Simulation summary

Compound; Space group; System; Functional; Remark; Result
LaGdTi2O7; P21; temperature: 300; r2SCAN+U; -; "four-phonon scattering fraction for heat-carrying modes at 300 K from the Boltzmann transport equation with r2SCAN+U 6.1 %; phonon mean free path at 50% cumulative lattice thermal conductivity at 300 K (BTE, r2SCAN+U) 45.1 nm"
V2O5; P4/n; -; r2SCAN+U+rVV10; -; magnetization M 0.0 μB per atom
LaNi5Ge2; Immm, No. 71; -; r2SCAN; -; E_form -0.4 eV/atom
LiAl3B8; P6/mmm, No. 191; -; r2SCAN; -; average volume per atom 8 Å³/atom
Li24B3As3(PO4)8; P321, No. 150; -; r2SCAN+rVV10; -; average volume per atom 11 Å³/atom
BeSi3B21P3; Pm, No. 6; -; r2SCAN; -; "crystal density 2.54 g/cm3; E_hull (compound itself excluded from the hull) 84 meV/atom; cohesive energy 5.82 eV/atom"
AgCu2VSe4; P-42m, No. 111; -; HSE06; -; computed electronic band gap 1.6 eV
Ba6Gd2W3O18; R-3; temperature: 300; Boltzmann equation in the hybrid HSE06; -; "mode-averaged phonon linewidth normalized by frequency at 300 K with the HSE06 hybrid functional 5.1 %; off-diagonal share of the lattice thermal conductivity at 300 K in an HSE06 BTE calculation 44.30 %"
CsBi3Ge2As6O24; P-3, No. 147; -; HSE06; -; computed electronic band gap 4.1 eV
KMoO2; R-3m; temperature: 300; Boltzmann equation in r2SCAN+U; without scattering by spins; "κl,avg (300 K, phonon BTE, r2SCAN+U) 12.92 W/(m K); lattice thermal conductivity along the least conductive direction at 300 K (r2SCAN+U) 6.52 W/(m K); κL,max/κL,min (r2SCAN+U, 300 K) 2.5"
W9N; Amm2; (100) surface; r2SCAN; -; γ_surf 1.8 J/m2
Y4As3; R-3m; -; optB86b-vdW; -; "crystal density 5.24 g/cm3; E_hull (compound itself excluded from the hull) 52 meV/atom; total DOS at the Fermi energy 0.36 per eV per atom"